DFT results

r2SCAN+rVV10//rev-vdW-DF2 predicts that the ligand dissociation step CpAl(CH3CH(CH2)CH3) → Al(CH3CH(CH2)CH3) + Cp on IrAl(110) (Al/Ir-terminated, all species adsorbed) (remark: this method puts whole depositions too far uphill) has a reaction energy for separately adsorbed reactants and products of 0.23 eV.

rev-vdW-DF2 predicts that the SiCl2* → SiCl* + Cl* step on the Ni-terminated δ-Ni2Si(100) slab (axes b < a < c) (remark: not checked against measurements) has a reaction energy for separately adsorbed reactants and products of -0.13 eV.

rev-vdW-DF2 predicts that the reaction CCCC* → 2 C2* on Al-terminated Al3Ta(110) (remark: not checked against measurements) has a reaction energy for separately adsorbed reactants and products of 0.44 eV.

optB88-vdW//r2SCAN+rVV10 predicts that the reaction N-H* + Ru(EtCp)2 → N-Ru(EtCp)* + EtCpH (Ru(EtCp)2 = bis(ethylcyclopentadienyl)ruthenium) at a full inhibitor layer of trichloro(propyl)silane (bound by Si(nPr)Cl3 + H* → SiC3H7Cl2* + HCl; 2.6 per nm²) on amorphous Si3N4, surface groups: 4.3 NH2/nm² + 4.3 NH/nm² (1.16 nm² cell) (remark: not checked against measurements; its edge-sharing tetrahedra may be unusually reactive; one patch of a glass that a learned potential made; the slab has a lower form) has an E(adsorbed products) − E(separated reactants) of 1.69 eV and a reaction energy from the separated reactants to the separated products of 2.02 eV.

r2SCAN+rVV10 predicts that the reaction Si-O + H2 → Si-H + H-O of one molecule with one Si-O bond in fluorinated silica glass (SiOF) at 7 at.% F (simulated as Si36F8O68) (lowest found in a search over such bonds) (remark: this method missed its lab check on reaction energies; the glass is a bond-switching model) has a ΔE_rxn (vs. free molecule + empty glass, negative = favourable) of 0.74 eV.

r2SCAN+rVV10//rev-vdW-DF2 predicts that the reaction TiCl4* + Si* → TiCl3* + SiCl* on Si-terminated C54-TiSi2(111) (remark: this method puts whole depositions too far uphill; the surface itself rearranges) has a reaction energy for separately adsorbed reactants and products of -0.05 eV.

r2SCAN on r2SCAN+rVV10 geometries gives the reaction B-N + HF → B-F + H-N of one molecule with one B-N bond in amorphous SiBCN with 8 at.% H (Si28B24N54C8H10 model) (at one 1.44 Å bond picked for a low transition state, with the attacked B bonded to 3 N, and the leaving N to 1 H, 1 B and 1 Si at angles of 116° and 118° to the bond) (remark: the same calculation in r2SCAN+rVV10 missed its lab check on reaction energies; the glass is a bond-switching model; this glass's gap and easiest reactions may be those of defects; the attacked bond doesn't fully break) a ΔE_rxn (vs. free molecule + empty glass, negative = favourable) of -0.90 eV.

r2SCAN+rVV10//rev-vdW-DF2 gives N2H4* + F* -> NH2NH* + HF* on Ir (111) (remark: not checked against measurements) a reaction energy for separately adsorbed reactants and products of -0.16 eV.